## amorphous InGaZnO4 (cooled at 270 K/ps), Zn atom (bonded to 4 O; 2.52 Å from the defect) at interstitial H (charge -1; as H on metal; nearest metals Ga at 1.6 Å, Zn at 2.5 Å, Zn at 2.8 Å, Ga at 3.1 Å and Ga at 3.2 Å)
r2SCAN results
remark: not checked against measurements; a learned potential made the glass; usually not the lowest form at this charge; without the cell's charged background, about 0.2 eV higher per unit of positive charge; with the core hole its sign may differ
initial-state chemical shift of the Zn 1s binding energy from its mean in the defect-free film: 0.02 eV
ΔEB(Zn 1s, initial state) with respect to the same site in the defect-free cell: -0.01 eV